{"formula": "Cu", "sg": "Fm-3m", "case": "solute element Ge at the (111)-oriented free surface, close-packed B step (triangular riser) of the non-reconstructed (332) vicinal face, 11.7 Å terrace width, Ge line density 1 per 7.6 Å of step", "xc": "r2SCAN+rVV10 on rescaled PBEsol geometries", "remark": "this method missed its lab check; sensitive to the k-mesh", "step binding energy (most stable step site vs. most stable terrace site, positive if the step is favored) [eV]": 0.19, "change in step energy per unit length on moving Ge from the terrace to the step [meV/Å]": -25, "log10 enrichment factor of the preferred step site over the preferred terrace site from dilute-limit Boltzmann statistics at 25 °C": 3.2, "log10 enrichment factor of the preferred step site over the preferred terrace site from dilute-limit Boltzmann statistics at 200 °C": 2.0, "log10 enrichment factor of the preferred step site over the preferred terrace site from dilute-limit Boltzmann statistics at 400 °C": 1.4}